First-principles data

According to DFT (LDA), B2 ScPt has an elastic tensor component C<sub>44</sub> of 60.52 GPa, a Poisson's ratio (Voigt–Reuss–Hill average) of 0.372, a longitudinal acoustic velocity (polycrystalline average) of 4.338 km s⁻¹, a polycrystalline shear wave velocity of 1.957 km s⁻¹ and a Debye temperature from elastic constants of 256.4 K. As measured, it has a Debye temperature of 227 K (CsCl type, calorimetric, extrapolated to 0 K).
According to MACE-MPA-0 (machine-learned potential), Mg5ZnSe6 (space group P4/mmm) has an elastic tensor component C<sub>44</sub> of 41.75 GPa.
According to PET-OMat-S (machine-learned potential), ordered Ge<sub>0.25</sub>Si<sub>0.75</sub> (space group P-4m2) has an elastic tensor component C<sub>44</sub> of 69.04 GPa, a Poisson's ratio (Voigt–Reuss–Hill average) of 0.211, a Vickers hardness (empirical model) of 8.643 GPa, a longitudinal acoustic velocity (polycrystalline average) of 7.120 km s⁻¹, a polycrystalline shear wave velocity of 4.309 km s⁻¹ and a Debye temperature from elastic constants of 512.9 K.
At the PET-OMat-S (machine-learned potential) level, CoAgAl<sub>2</sub> (space group P4/mmm) shows an elastic tensor component C<sub>44</sub> of 61.65 GPa, a Poisson's ratio (Voigt–Reuss–Hill average) of 0.308, a longitudinal acoustic velocity (polycrystalline average) of 5.296 km s⁻¹, a polycrystalline shear wave velocity of 2.788 km s⁻¹ and a Debye temperature from elastic constants of 384.4 K.
At the PET-OMat-S (machine-learned potential) level, Li2TaNbO6 (space group R-3) shows an elastic tensor component C<sub>44</sub> of 113.6 GPa, a Poisson's ratio (Voigt–Reuss–Hill average) of 0.220, a longitudinal acoustic velocity (polycrystalline average) of 6.779 km s⁻¹, a polycrystalline shear wave velocity of 4.063 km s⁻¹ and a Debye temperature from elastic constants of 602.6 K.
At the optB86b-vdW level, rock-salt vanadium carbide shows an elastic tensor component C<sub>44</sub> of 193.9 GPa, a Poisson's ratio (Voigt–Reuss–Hill average) of 0.216, a longitudinal acoustic velocity (polycrystalline average) of 10.20 km s⁻¹, a polycrystalline shear wave velocity of 6.138 km s⁻¹ and a Debye temperature from elastic constants of 975.8 K. When it is measured, the Poisson's ratio is 0.22 (cubic).
According to PET-OMat-S (machine-learned potential), Al2NP (space group P3m1) has an elastic tensor component C<sub>44</sub> of 53.67 GPa, a Poisson's ratio (Voigt–Reuss–Hill average) of 0.274, a Vickers hardness (empirical model) of 9.060 GPa, a longitudinal acoustic velocity (polycrystalline average) of 8.452 km s⁻¹, a polycrystalline shear wave velocity of 4.719 km s⁻¹ and a Debye temperature from elastic constants of 630.8 K.
At the PET-OMAD-S (machine-learned potential) level, TaNb<sub>2</sub>C<sub>3</sub> (space group P-6m2) shows an elastic tensor component C<sub>44</sub> of 75.87 GPa.
According to SevenNet-0 (machine-learned potential), Cd2Be2ZnTe5 (space group R3m) has an elastic tensor component C<sub>44</sub> of 10.92 GPa, a Poisson's ratio (Voigt–Reuss–Hill average) of 0.359, a longitudinal acoustic velocity (polycrystalline average) of 3.386 km s⁻¹, a polycrystalline shear wave velocity of 1.587 km s⁻¹ and a Debye temperature from elastic constants of 173.0 K.
At the SevenNet-l3i5 (machine-learned potential) level, CdAl2GeO6 (space group R3) shows an elastic tensor component C<sub>44</sub> of 74.15 GPa, a Poisson's ratio (Voigt–Reuss–Hill average) of 0.298, a longitudinal acoustic velocity (polycrystalline average) of 7.412 km s⁻¹, a polycrystalline shear wave velocity of 3.977 km s⁻¹ and a Debye temperature from elastic constants of 613.3 K.
At the MACE-MPA-0 (machine-learned potential) level, HgPbSTe (space group R3m) (remark: doubtful: it relaxed to a cell whose proportions differ from the given one's by over 8%) shows an elastic tensor component C<sub>44</sub> of 6.74 GPa, a Poisson's ratio (Voigt–Reuss–Hill average) of 0.386, a longitudinal acoustic velocity (polycrystalline average) of 1.797 km s⁻¹, a polycrystalline shear wave velocity of 0.773 km s⁻¹ and a Debye temperature from elastic constants of 78.97 K.
According to MACE-MPA-0 (machine-learned potential), WCu<sub>5</sub> (space group R-3c) has an elastic tensor component C<sub>44</sub> of 42.46 GPa, a Poisson's ratio (Voigt–Reuss–Hill average) of 0.369, a longitudinal acoustic velocity (polycrystalline average) of 4.791 km s⁻¹, a polycrystalline shear wave velocity of 2.182 km s⁻¹ and a Debye temperature from elastic constants of 314.6 K.
According to SevenNet-0 (machine-learned potential), tungsten mononitride (WN) (space group P6<sub>3</sub>mc) has an elastic tensor component C<sub>44</sub> of 7.69 GPa.
According to SevenNet-0 (machine-learned potential), ordered Mg<sub>0.5</sub>Zn<sub>0.5</sub>GeO<sub>3</sub> (space group R3) has an elastic tensor component C<sub>44</sub> of 43.14 GPa, a Poisson's ratio (Voigt–Reuss–Hill average) of 0.323, a longitudinal acoustic velocity (polycrystalline average) of 6.843 km s⁻¹, a polycrystalline shear wave velocity of 3.501 km s⁻¹ and a Debye temperature from elastic constants of 538.1 K.
According to PET-OMAD-S (machine-learned potential), Cd<sub>7</sub>SeTe<sub>6</sub> (space group R-3m) has an elastic tensor component C<sub>44</sub> of 31.42 GPa, a Poisson's ratio (Voigt–Reuss–Hill average) of 0.322, a longitudinal acoustic velocity (polycrystalline average) of 3.358 km s⁻¹, a polycrystalline shear wave velocity of 1.720 km s⁻¹ and a Debye temperature from elastic constants of 193.1 K.
At the Stillinger-Weber (force field) level, Cd5SSe4 (space group R3m) shows an elastic tensor component C<sub>44</sub> of 30.58 GPa, a Poisson's ratio (Voigt–Reuss–Hill average) of 0.250, a longitudinal acoustic velocity (polycrystalline average) of 4.213 km s⁻¹, a polycrystalline shear wave velocity of 2.432 km s⁻¹ and a Debye temperature from elastic constants of 267.7 K.
At the SevenNet-0 (machine-learned potential) level, KBa4Bi3O (space group I4/mcm) (on the lattice of KBa4Sb3O) shows an elastic tensor component C<sub>44</sub> of 11.11 GPa, a Poisson's ratio (Voigt–Reuss–Hill average) of 0.326, a longitudinal acoustic velocity (polycrystalline average) of 2.426 km s⁻¹, a polycrystalline shear wave velocity of 1.234 km s⁻¹ and a Debye temperature from elastic constants of 123.2 K.
According to DFT-PBEsol, Sn<sub>3</sub>CGe<sub>2</sub> (space group P3m1) has an elastic tensor component C<sub>44</sub> of 31.39 GPa.
At the MACE-MPA-0 (machine-learned potential) level, Fe₂BiAlO₆ (space group R3) shows an elastic tensor component C<sub>44</sub> of 54.72 GPa.
According to MACE-MPA-0 (machine-learned potential), RuLaCa₂O₆ (space group R-3) (remark: not the ground state) has an elastic tensor component C<sub>44</sub> of 44.97 GPa, a Poisson's ratio (Voigt–Reuss–Hill average) of 0.316, a longitudinal acoustic velocity (polycrystalline average) of 6.154 km s⁻¹, a polycrystalline shear wave velocity of 3.192 km s⁻¹ and a Debye temperature from elastic constants of 438.5 K.
At the PET-OMAD-S (machine-learned potential) level, La2Sc2PbSi (space group I4mm) shows an elastic tensor component C<sub>44</sub> of 5.42 GPa and a Poisson's ratio (Voigt–Reuss–Hill average) of 0.341.
At the PET-OMat-S (machine-learned potential) level, Cd<sub>3</sub>Zn<sub>3</sub>S<sub>5</sub>Se (space group P3m1) shows an elastic tensor component C<sub>44</sub> of 19.86 GPa, a Poisson's ratio (Voigt–Reuss–Hill average) of 0.325, a longitudinal acoustic velocity (polycrystalline average) of 4.393 km s⁻¹, a polycrystalline shear wave velocity of 2.238 km s⁻¹ and a Debye temperature from elastic constants of 260.0 K.
At the PET-OMAD-S (machine-learned potential) level, Ag<sub>9</sub>InBi<sub>2</sub> (space group P-6m2) shows an elastic tensor component C<sub>44</sub> of 11.85 GPa.
At the Stillinger-Weber (force field) level, ordered HgS<sub>0.6</sub>Se<sub>0.4</sub> (space group R3m) shows an elastic tensor component C<sub>44</sub> of 19.63 GPa, a Poisson's ratio (Voigt–Reuss–Hill average) of 0.341, a longitudinal acoustic velocity (polycrystalline average) of 3.370 km s⁻¹, a polycrystalline shear wave velocity of 1.657 km s⁻¹ and a Debye temperature from elastic constants of 186.3 K.